Compound	Symmetry	System	Method	Result
Sr2HfTiO6	No. 225	(001) in-plane biaxial strain of +2%, no out-of-plane cell relaxation	GGA-PBEsol	mean NN distance 2.155 Å; distance from strontium to the closest atom in its first coordination shell 2.855 Å; maximum distance from Sr to its first-shell neighbors 2.883 Å
GeSb2Se2Te2	-	sheet, +0.75% uniaxial strain along a shortest lattice vector	GGA-PBEsol	mean NN distance 2.835 Å; vertical distance between the top and bottom atoms 10.70 Å; distance from selenium to the closest atom in its first coordination shell 2.624 Å; maximum distance from Se to its first-shell neighbors 2.787 Å; in-plane lateral strain -0.210 %
PrBi2O4Br	No. 123	constrained to the PrBi2O4I lattice	GGA-PBEsol	mean NN distance 2.448 Å; average Br-site bond length (20 nearest neighbors) 3.748 Å
LaTiO3	No. 62	constrained to the LaLuO3 lattice	DFT-LDA	mean NN distance 2.175 Å; average Ti-site bond length (6 nearest neighbors) 2.099 Å
Si6Ge5C	No. 8	applied [001]–[010] shear of +5.4%	r²SCAN	mean NN distance 2.182 Å; distance from silicon to the closest atom in its first coordination shell 1.949 Å; maximum distance from Si to its first-shell neighbors 2.370 Å
TiReSe4	P-6m2	on the lattice of WReSe4	PBE+D3(BJ)	mean NN distance 2.521 Å; average Ti-site bond length (6 nearest neighbors) 2.518 Å
ordered In0.5Ga0.5Se	-	freestanding sheet, uniaxial ΔL/L_0 = -1.6% along the in-plane direction orthogonal to a shortest lattice vector	GGA-PBE	mean NN distance 2.579 Å; vertical distance between the top and bottom atoms 5.146 Å; distance from indium to the closest atom in its first coordination shell 2.634 Å; maximum distance from In to its first-shell neighbors 2.643 Å; in-plane lateral strain 0.440 %
WTiAl10	No. 149	-3% [0001] uniaxial strain, lateral dimensions fixed	GGA-PBEsol	mean NN distance 2.707 Å; distance from aluminum to the closest atom in its first coordination shell 2.696 Å; maximum distance from Al to its first-shell neighbors 2.867 Å
Ba3HfF10	No. 47	constrained to the Pb3HfF10 lattice	GGA-PBE	mean NN distance 2.343 Å; average distance from the Ba site to its first coordination shell 2.752 Å
In3GaN3As	No. 38	applied [001]–[100] shear of +4.5%	GGA-PBEsol	mean NN distance 2.119 Å; distance from indium to the closest atom in its first coordination shell 2.183 Å; maximum distance from In to its first-shell neighbors 2.293 Å
NbMoS4	-	sheet	GGA-PBE	mean NN distance 2.437 Å; vertical distance between the top and bottom atoms 3.155 Å; lattice constant a 3.264 Å; cell length b 11.33 Å; average Nb-site bond length (6 nearest neighbors) 2.470 Å
InGaNAs	P3m1	+3% uniaxial strain along [0001], other dimensions held	GGA-PBEsol	mean NN distance 2.149 Å; distance from arsenic to the closest atom in its first coordination shell 2.404 Å; maximum distance from As to its first-shell neighbors 2.711 Å
AlF3	No. 167	constrained to the CrF3 lattice	GGA-PBE	mean NN distance 1.841 Å; average Al-site bond length (6 nearest neighbors) 1.841 Å
Pb3ZrTi2O9	No. 99	+2.4% [001] uniaxial strain, lateral dimensions fixed	GGA-PBE	mean NN distance 2.034 Å; distance from lead to the closest atom in its first coordination shell 2.491 Å; maximum distance from Pb to its first-shell neighbors 2.509 Å
AlAs	-	(110) in-plane biaxial strain of +1.6%, no out-of-plane cell relaxation	r²SCAN	mean NN distance 2.478 Å; distance from aluminum to the closest atom in its first coordination shell 2.478 Å; maximum distance from Al to its first-shell neighbors 2.491 Å
Fe2CoPt	No. 63	applied [010]–[100] shear of +3%	GGA-PBEsol	mean NN distance 2.420 Å; distance from platinum to the closest atom in its first coordination shell 2.505 Å; maximum distance from Pt to its first-shell neighbors 2.932 Å
ScTaNi2Ga2	No. 26	constrained to the ScTaPt2Ga2 lattice	r²SCAN	mean NN distance 2.537 Å; average distance from the Ni site to its first coordination shell 2.800 Å
AlB2N3	No. 36	applied [010]–[001] shear of +1.2%	GGA-PBE	mean NN distance 1.616 Å; distance from boron to the closest atom in its first coordination shell 1.557 Å; maximum distance from B to its first-shell neighbors 1.649 Å
SrPSe3	No. 14	(001) in-plane biaxial strain of +1.5%, no out-of-plane cell relaxation	GGA-PBE	mean NN distance 2.415 Å; distance from strontium to the closest atom in its first coordination shell 3.226 Å; maximum distance from Sr to its first-shell neighbors 3.400 Å
Sc2YAlN4	No. 8	constrained to the Sc2AlInN4 lattice	GGA-PBEsol	mean NN distance 2.136 Å; average Y-site bond length (6 nearest neighbors) 2.299 Å
SnGeSi2O8	No. 10	(001) in-plane biaxial strain of +1.5%, no out-of-plane cell relaxation	GGA-PBEsol	mean NN distance 1.848 Å; distance from germanium to the closest atom in its first coordination shell 1.913 Å; maximum distance from Ge to its first-shell neighbors 1.939 Å
VMo3S8	No. 187	constrained to the TaMo3S8 lattice	rev-vdW-DF2	mean NN distance 2.406 Å; average V-site bond length (6 nearest neighbors) 2.366 Å
Hf3TaSe7Te	No. 156	+3% [0001] uniaxial strain, lateral dimensions fixed	rVV10	mean NN distance 2.709 Å; distance from selenium to the closest atom in its first coordination shell 2.673 Å; maximum distance from Se to its first-shell neighbors 2.702 Å
TiTaNb2Co4	No. 38	+1.6% [001] uniaxial strain, lateral dimensions fixed	GGA-PBEsol	mean NN distance 2.527 Å; distance from titanium to the closest atom in its first coordination shell 2.500 Å; maximum distance from Ti to its first-shell neighbors 2.878 Å
Rb2TeBrF6	Fm-3m	on the lattice of Cs2TeBrF6	r²SCAN	mean NN distance 2.411 Å; average Rb-site bond length (12 nearest neighbors) 3.553 Å
MoReSe4	-	sheet	GGA-PBE	mean NN distance 2.523 Å; vertical distance between the top and bottom atoms 3.581 Å; lattice constant a 3.243 Å; cell length b 5.781 Å; average Se-site bond length (3 nearest neighbors) 2.547 Å
Sc2SeTe2	-	freestanding sheet, uniaxial ΔL/L_0 = +1% along the in-plane direction orthogonal to a shortest lattice vector	GGA-PBE	mean NN distance 2.796 Å; vertical distance between the top and bottom atoms 6.676 Å; distance from selenium to the closest atom in its first coordination shell 2.642 Å; maximum distance from Se to its first-shell neighbors 2.649 Å; in-plane lateral strain -0.232 %
CdFeSe2	No. 8	applied [001]–[010] shear of +3%	GGA-PBEsol	mean NN distance 2.446 Å; distance from selenium to the closest atom in its first coordination shell 2.393 Å; maximum distance from Se to its first-shell neighbors 2.626 Å
Ag3CuBr4	R-3m	on the lattice of Ag3CuCl4	GGA-PBE	mean NN distance 2.723 Å; average Br-site bond length (6 nearest neighbors) 2.748 Å
WNbC2	No. 166	constrained to the TaNbC2 lattice	GGA-PBE	mean NN distance 2.221 Å; average W-site bond length (6 nearest neighbors) 2.217 Å
ordered Zr0.5Hf0.5Si2	No. 12	constrained to the ZrTiSi4 lattice	r²SCAN	mean NN distance 2.525 Å; average Hf-site bond length (10 nearest neighbors) 2.738 Å
HfTiN	No. 65	(100) in-plane biaxial strain of -3%, no out-of-plane cell relaxation	GGA-PBEsol	mean NN distance 2.085 Å; distance from nitrogen to the closest atom in its first coordination shell 2.060 Å; maximum distance from N to its first-shell neighbors 2.146 Å